DFT results

formula & space group & theory & result \\
\hline
triclinic C11H8FNO & P-1, #2 & r2SCAN+rVV10 & computed least direct gap 2.83 eV \\
tetragonal ScRu2Sn & P4/mmm, #123 & DFT-r2SCAN & absorption of a small sphere in water (400 to 700 nm) 11 μm²/μm³; absorption of a small sphere in water (700 to 1350 nm) 8.7 μm²/μm³ \\
C8H12N2NiO4S2 & P21 & r2SCAN+rVV10 & other spins edge below the valence band top 0.41 eV; other spins edge above the conduction band bottom 0.57 eV \\
monoclinic In2Rh3O8 & C2/m, #12 & DFT-r2SCAN & elastic constant (C11) 288 GPa; elastic constant (C12) 129 GPa; elastic constant (C13) 151 GPa; elastic constant (C22) 283 GPa; elastic constant (C23) 122 GPa; elastic constant (C33) 208 GPa \\
monoclinic Li2UTa3N6 & C2/m, #12 & DFT-r2SCAN & net magnetic moment 0.00 μB per atom \\
orthorhombic CsNa5Sb2 & Immm, #71 & r2SCAN+rVV10 & formation energy -0.52 eV per atom \\
orthorhombic InSb2Te4 & Cmcm, #63 & r2SCAN+rVV10 & colour CIELAB (L*) 86; colour CIELAB (a*) -2; colour CIELAB (b*) -1; colour CIELAB (C*) 2 \\
C8H8Cl2O4S & P-1 & r2SCAN+rVV10 & hole mass (at 2° from c) 12 m_e \\
tetragonal Ti2Ir2Au & P4/mbm, #127 & DFT-r2SCAN & elastic constant (C11) 283 GPa; elastic constant (C12) 211 GPa; elastic constant (C13) 130 GPa; elastic constant (C33) 372 GPa; elastic constant (C44) 67.0 GPa; elastic constant (C66) 84.6 GPa \\
orthorhombic PtSb2 & Pnnm, #58 & DFT-r2SCAN & mean Bader charge (Pt) -0.90 e; mean Bader charge (Sb) 0.45 e \\
rhombohedral Ca3SnBr8 & R-3m, #166 & DFT-HSE06 & computed least direct gap 3.27 eV; computed band gap with spin-orbit coupling 2.99 eV; computed least direct gap with spin-orbit coupling 3.19 eV \\
triclinic C12H10O4 & P-1, #2 & r2SCAN+rVV10 & volume 9.0 Å³ per atom \\
tetragonal Ni2PdZn3 & P4/mmm, #123 & DFT-r2SCAN & interband ε2 (3 eV) 8.6; interband ε2 (5 eV) 6.8 \\
Y4PtAsSe2 & P2/m & DFT-r2SCAN & absorption of a small sphere in water (400 to 700 nm) 11 μm²/μm³; absorption of a small sphere in water (700 to 1350 nm) 16 μm²/μm³ \\
monoclinic Bi5Cu2O12 & C2/m, #12 & r2SCAN+U & site moments (Cu) 0.97 μB \\
orthorhombic SrRhZn2 & Cmcm, #63 & DFT-r2SCAN & unscreened plasma energy of free electrons 4.46 eV; least unscreened plasma energy over polarisations 2.70 eV; lowest plasmon 10.20 eV; plasmonic quality −ε1/ε2 at 633 nm 0.50; sunlight absorbed by an opaque piece 38 %; daylight through a 10 nm film 33 % \\
triclinic C20H10N4O2 & P-1, #2 & r2SCAN+rVV10 shifted to the HSE06 gap & refractive index at 589 nm (at 24° from a) 1.62; refractive index at 589 nm (at 42° from b) 2.31; refractive index at 589 nm (at 36° from c) 3.70 \\
monoclinic CaCuF6 & C2/m, #12 & DFT-r2SCAN & formation energy -2.37 eV per atom \\
tetragonal CaYCo4P4 & P4/mmm, #123 & DFT-r2SCAN & mean Bader basin volume (Ca) 11.8 Å³; mean Bader basin volume (Y) 13.7 Å³; mean Bader basin volume (Co) 11.5 Å³; mean Bader basin volume (P) 16.7 Å³ \\
RbAgYCl6 & C2 & r2SCAN+rVV10 shifted to the HSE06 gap & computed onset above band gap 0.12 eV; onset of direct absorption at 10 per μm 2.54 eV; direct absorption at 589 nm 0.28 per μm; efficiency of an ideal solar cell 0.5 μm thick by direct absorption 13.8 % \\
cubic PbMn7O12 & - & r2SCAN+U & plasma frequency 2.70 eV; rms Fermi velocity 4.83 ×10⁵ m/s; resistivity times mean free path 32.8 ×10⁻¹⁶ Ω m²; spin polarisation of current 100 % \\
monoclinic Mn3FeCl8 & C2/m, #12 & r2SCAN+U+rVV10 & mean electron effective mass 4.80 electron masses \\
BaAg2SnSb2 & P-3m1 & r2SCAN+rVV10 & resistivity times mean free path along worst axis 256 ×10⁻¹⁶ Ω m² \\
MgCoCrS4 & Imma & DFT-r2SCAN & field gradient Vzz (Mg) 0.098 ×10²¹ V/m²; field gradient's asymmetry (Mg) 0.28; quadrupole coupling size (Mg) 0.474 MHz; highest NQR line (Mg) 0.140 MHz; field gradient Vzz (Co) -1.37 ×10²¹ V/m²; field gradient's asymmetry (Co) 0.35 \\